Calculated properties

[r2SCAN+rVV10//rev-vdW-DF2] CoSi2 (331) surface (Fm-3m, cubic), outer planes as cut: Si/Si/Co/Si at depths of 0.0/0.6/0.9/1.2 Å (remark: not checked against measurements): work function Φ = 5.3 eV [expt.: CoSi2 (Fm-3m): work function 4.4 eV (approximate mid-value of reported values)]
[r2SCAN+rVV10] Ruddlesden-Popper-type Sr2ZrO4, (001) film at +2% biaxial strain, space group P42/ncm (remark: not checked against measurements): effective coordination number of Zr = 6, maximum deviation of zirconium from its ideal crystallographic position = 0.00 Å, maximum deviation of oxygen from its ideal crystallographic position = 0.47 Å
[r2SCAN+rVV10//rev-vdW-DF2] Cu(111)-adsorbed BH2N(C(CH3)(NCH3))(CH3) (remark: the same calculation in rev-vdW-DF2 missed its lab check on binding energies): Gibbs free energy change on adsorption (harmonic) at 200 °C and 10 Pa = -0.26 eV, Gibbs free energy change on adsorption (harmonic) at 300 °C and 10 Pa = 0.04 eV, Gibbs free energy change on adsorption (harmonic) at 400 °C and 10 Pa = 0.34 eV
[r²SCAN] WSi2 (I4/mmm, tetragonal), freestanding 0.91 nm (110) film, 4 atomic layers, 300 K, current along [1-10] (remark: not checked against measurements): ballistic conductance per unit width = 6.70 G₀/nm, ballistic Landauer conductance per cross-sectional area G/A = 0.571 ×10¹⁵ S/m², specific ballistic conductance (G/A) divided by its bulk value = 4.36, conductivity relative to bulk at the same constant relaxation time = 2.68
[PBEsol on HSE06 geometries] SiO2 on Si(110) (model 2), Si dangling bond (backed by three Si, a centre of the Pb family) (charge -1; 0.9 Å into the Si from the interface; nearest its centre are Si at 0.0 Å, Si at 2.4 Å and Si at 2.4 Å) in a stack (remark: atoms' shifts narrowly missed their lab check; one small model of the interface): defect-induced initial-state Si 2p CLS of a single atom at 0.0 Å from the centre of the defect = -1.05 eV, defect-induced Si 2p XPS binding energy shift in the initial-state approximation, averaged over the 2 atoms forming the lower-valued of 2 sets located 2.4 Å from the center of the defect = -0.52 eV, defect-induced initial-state Si 2p binding-energy shift for one atom 2.4 Å from the defect center (higher-valued of 2 site types at that distance) = -0.43 eV, defect-induced O 1s XPS binding energy shift in the initial-state approximation for the one atom of the lower-valued of 2 types located 3.4 Å from the center of the defect = -0.45 eV, defect-induced initial-state O 1s binding-energy shift for one atom 3.4 Å from the defect center (higher-valued of 2 site types at that distance) = -0.34 eV, defect-induced O 1s XPS binding energy shift in the initial-state approximation for the one atom of the lower-valued of 2 types located 3.5 Å from the center of the defect = -0.44 eV
[LAK on r2SCAN geometries] amorphous-phase Ga2O3, O atom (bonded to 3 Ga; 2.46 Å from the defect) at an O vacancy holding two H (charge 0; as two H on metals; the missing O was bonded to 3 Ga; nearest metals Ga at 1.7 Å, Ga at 1.9 Å, Ga at 2.1 Å, Ga at 2.9 Å and Ga at 3.2 Å) (remark: such values missed their lab check; a learned potential made the glass): ¹⁷O QCC (C_Q) = 3.25 MHz
[r²SCAN] AlN, C_i, charge +2, atom: Al with 4 N at 1.87 to 2.18 Å, 1 C at 1.92 Å and 3 Al at 2.63 to 2.64 Å, 1.9 Å from the defect: net Bader charge on Al in the ground state = 2.42 e, Bader charge difference Δq of Al (defective minus pristine crystal) = 0.02 e
[transition-state theory on optB88-vdW//r2SCAN+rVV10] methylated a-SiO2 (SiOCH model) with 2.8 Si-CH3 and 1.4 OH per nm², reaction O-H* + Ru(acac)2(CO)2 → O-Ru(acac)(CO)2* + Hacac (Ru(acac)2(CO)2 = bis(acetylacetonato)dicarbonylruthenium), 1.45 nm² cell, gas at 10 Pa (remark: r2SCAN+rVV10 missed its lab check on sticking probabilities; one patch of a glass that a learned potential made; the product can fall back, so it assumes a further step that takes 1 s; the slab may have a lower form): log10 of net reaction events per site per second at 150 °C, disregarding competing reactions = -6.2, log10 of net reaction events per site per second at 250 °C, disregarding competing reactions = -6.7, log10 of net reaction events per site per second at 350 °C, disregarding competing reactions = -5.4, log10 of net reaction events per site per second at 450 °C, disregarding competing reactions = -4.4
[HSE06] amorphous indium gallium oxide (In:Ga = 1:2 in atomic ratio) with interstitial oxygen, at a site where it rests at charge 0 as a peroxide ion, with O bonded to Ga at 1.90 Å, Ga at 2.05 Å, and O bonded to Ga at 1.97 Å, Ga at 2.01 Å (remark: a learned potential made the glass; not checked against measurements, and a related check on crystals missed; one site in one model; includes a lasting rearrangement of the glass): (0/2−) transition level above the valence band = 1.69 eV
[r2SCAN with semicore states] a-InGaZnO (In:Ga:Zn = 2:2:1), Ga atom (bonded to 4 O at 1.82 to 1.87 Å), defect-free, quenched sample 2 (remark: such values missed their lab check; a learned potential made the glass): ⁷¹Ga NMR quadrupolar coupling parameter C_Q = -16.4 MHz
[PBEsol on r2SCAN+rVV10 geometries] a shorted capacitor of wurtzite Al0.67Sc0.33N (0001) between Pt(111) electrodes, 8 cation planes thick, ordered alloy with zigzag chains of the rarer cation, fcc Pt strained to fit the film, single domain, with 1 N added for each outermost cation at its top interface, at the top electrode (remark: the same calculation in r2SCAN+rVV10 missed its lab check; an interface reacted; includes any change in the interface's bonding): change in the interfacial barrier E_C − E_F on ferroelectric switching (P away from minus toward the electrode) = 0.44 eV
[HSE06 on r2SCAN+rVV10 geometries] wurtzite GaN with Mg on 8.33% of the cation sites and Hf on 8.33% of the cation sites, (0001) film at +2% biaxial strain, one quasi-random Ga40Mg4Hf4N48 cell (remark: this method missed its lab check): calculated energy gap (counting any defect levels) = 2.9 eV